tetragonal MgAuZn2Se4 (I-42m); rMGGAC; density of states within about 0.2 eV of the Fermi energy: 0.621 states/eV per atom
hexagonal BaAg2Sn3 (P6/mmm); vdW-DF3-opt1 (remark: doubtful); density of states within about 0.2 eV of the Fermi energy: 0.417 states/eV per atom
rhombohedral Ni3C (R-3c), biaxial ε∥ = -1%, (10-10) plane; r2SCAN; density of states within about 0.2 eV of the Fermi energy: 0.614 states/eV per atom; E_strained − E_unstrained: 1.464 meV/atom; mean in-plane normal stress in the tension-positive convention: -2.518 GPa
tetragonal BaNiPF (P4/nmm); LDA; density of states within about 0.2 eV of the Fermi energy: 0.419 states/eV per atom
rhombohedral MgGePAs (R3m); r2SCAN; density of states within about 0.2 eV of the Fermi energy: 0.084 states/eV per atom
L12 ScRh3, cell parameters taken from TaRh3; sX-LDA; density of states within about 0.2 eV of the Fermi energy: 0.528 states/eV per atom; mean carrier speed at the Fermi energy: 6.781 10⁵ m/s
tetragonal V7Cr (I4/mmm), biaxial ε∥ = -1.5%, (001) plane; HSE06; density of states within about 0.2 eV of the Fermi energy: 1.160 states/eV per atom; E_strained − E_unstrained: 5.458 meV/atom; mean in-plane normal stress in the tension-positive convention: -4.050 GPa
trigonal Sn3TeSe5 (P3m1); optB88-vdW; density of states within about 0.2 eV of the Fermi energy: 0.195 states/eV per atom
hexagonal Hf4AsN2S (P-6m2); HISS; density of states within about 0.2 eV of the Fermi energy: 0.314 states/eV per atom
ZnMg2 (I4/mcm); HSE06; density of states within about 0.2 eV of the Fermi energy: 0.355 states/eV per atom
hexagonal Ti2S (P63/mmc), cell parameters taken from Ti2Se; PBEsol; density of states within about 0.2 eV of the Fermi energy: 0.792 states/eV per atom
FeB-type TiSi, biaxial ε∥ = -0.5%, (001) plane; optB86b-vdW; density of states within about 0.2 eV of the Fermi energy: 0.309 states/eV per atom; E_strained − E_unstrained: 0.783 meV/atom; mean in-plane normal stress in the tension-positive convention: -1.639 GPa
orthorhombic TaSi2 (Fddd), shear strain of +2.25% between the [100] and [001] directions; SCAN; density of states within about 0.2 eV of the Fermi energy: 0.248 states/eV per atom
WMoRhCu (Pmmm); WC; density of states within about 0.2 eV of the Fermi energy: 0.952 states/eV per atom; mean carrier speed at the Fermi energy: 3.563 10⁵ m/s
rhombohedral In3Ga2N4As (R3m); SOGGA11; density of states within about 0.2 eV of the Fermi energy: 0.034 states/eV per atom
tetragonal Nb2Si (I4/mcm); PBEsol; density of states within about 0.2 eV of the Fermi energy: 0.694 states/eV per atom; direction-averaged ωp: 3.286 eV; basal-plane Drude plasma energy ħω_p: 2.862 eV; ωp ∥ c: 4.002 eV; mean ρ0 × λ over crystal directions: 17.92 10⁻¹⁶ Ω m²; product of resistivity and electron mean free path in the ab plane: 21.11 10⁻¹⁶ Ω m²